Simulation summary

1. Zn$_5$MgO$_6$ (#8), biaxially strained by +2.4% in the (001) plane: vdW-DF-cx electron effective mass m* 0.19 m₀
2. SnCaSe$_2$ (#166), biaxially strained by +0.75% in the (11$\bar{2}$0) plane: GGA-PBE electron effective mass m* 0.20 m₀
3. ScBN$_2$ (#160), fixed InBN$_2$ cell: GGA-PBEsol electron effective mass m* 1.48 m₀
4. TiSrO$_3$ (#160): GGA-PBEsol electron effective mass m* 0.65 m₀; vs experiment: TiSrO3 (phase not stated): electron mass 4.9 m_e (5.3e+20 carriers per cm³, 4.2 K, density-of-states, all ellipsoids, n-type hydrogen-reduced, magnetic susceptibility)
5. SrCsBr$_3$ (#8): rSCAN electron effective mass m* 0.36 m₀
6. ScGaLa$_2$O$_6$ (#148): DFT-LDA electron effective mass m* 2.12 m₀
7. Ba$_2$CsPI$_2$ (#187): PBEsol+D3(BJ) electron effective mass m* 0.40 m₀
8. TaBiPb$_2$O$_6$ (#38), biaxially strained by -1.5% in the (001) plane: GGA-PBE electron effective mass m* 0.53 m₀
9. Na$_4$Br$_3$Cl (#221), biaxially strained by -1% in the (001) plane: r²SCAN electron effective mass m* 0.34 m₀
10. Al$_3$As$_2$Sb (#20): GGA-PBE electron effective mass m* 0.11 m₀
11. SnGeO$_4$ (#150), P = 2 GPa: r²SCAN electron effective mass m* 0.42 m₀
12. ZrTiO$_4$ (#166), P = 6 GPa: GGA-PBEsol electron effective mass m* 0.88 m₀
13. Te3MoO12 (R-3): optB88-vdW electron effective mass m* 0.57 m₀
14. SnHfCd$_4$O$_8$ (#10), P = 5 GPa: TPSS electron effective mass m* 0.20 m₀
15. SnGeSe$_2$, 2D sheet: GGA-PBEsol electron effective mass m* 0.17 m₀
16. TiHfSr$_2$O$_6$ (#124): GGA-PBEsol electron effective mass m* 0.82 m₀
17. ZnMg$_2$O$_3$ (#187), biaxially strained by -0.5% in the (0001) plane: r²SCAN electron effective mass m* 0.33 m₀
18. TiZrSr$_2$O$_6$ (#87), biaxially strained by +3% in the (110) plane: GGA-PBEsol (remark: doubtful: the result may have an error that comes from the set-up or the analysis) electron effective mass m* 0.82 m₀
19. AuLiCl$_2$ (#166): GGA-PBE electron effective mass m* 0.36 m₀
20. Al$_2$Cd$_2$InScO$_8$ (#6), P = 3 GPa: GGA-PBE electron effective mass m* 0.31 m₀
21. Cr$_2$ScLaO$_6$ (#146), P = 5 GPa: GGA-PBE (remark: doubtful) electron effective mass m* 1.19 m₀
22. Al$_3$GaAs$_3$Sb (#8), shear strain of +1.5% between the [001] and [010] directions: PBE+D3(BJ) (remark: doubtful) electron effective mass m* 0.28 m₀
23. cubic TiCaO$_3$, P = 1.5 GPa: GLLB-SC electron effective mass m* 0.71 m₀
24. Ti$_2$LaNaO$_6$ (#38), biaxially strained by +1.2% in the (010) plane: GGA-PBEsol (remark: doubtful) electron effective mass m* 0.61 m₀